Computed values

formula; symmetry; theory; calculated band gap [eV]
rhombohedral ordered InAs0.2Sb0.8; #160; SG4; 0.00